Computed values

RPA@r2SCAN run on NbS (niobium monosulfide) in P6₃/mmc, starting from the wurtzite structure finished: formation energy = -0.59 eV/atom
DFT-PBEsol run on Al₄Te₃S₃ in Cm finished: formation energy = -0.73 eV/atom
DFT (r2SCAN) run on Cu₂Se₃ in R3̄m (remark: doubtful: it includes the strain energy of another functional's geometry) finished: formation energy = -0.03 eV/atom
DFT (r2SCAN) run on In2AlP2As in I4/mmm finished: formation energy = -0.14 eV/atom
rev-vdW-DF2 run on Zr₃B₂ in P4/mbm finished: formation energy = -0.49 eV/atom
WC run on Ge5STe4 in R-3m (remark: doubtful: it includes the strain energy of another functional's geometry) finished: formation energy = -0.17 eV/atom
DFT (r2SCAN) run on Au3Ge in Imm2 finished: formation energy = 0.09 eV/atom
DFT (r2SCAN) run on InGa4P5 in Cm finished: formation energy = -0.48 eV/atom
DFT (r2SCAN) run on Hf7ZrC2N2 in Pmm2 finished: formation energy = -1.09 eV/atom
rev-vdW-DF2 run on CoPdPt₆Ge₄ in Pm (remark: doubtful: it includes the strain energy of another functional's geometry) finished: formation energy = -0.30 eV/atom
DFT (r2SCAN) run on BaRhIrSn₂ in P4/nmm finished: formation energy = -0.59 eV/atom
DFT-PBEsol run on SrPdZnAs₂ in I4̄m2 finished: formation energy = -0.65 eV/atom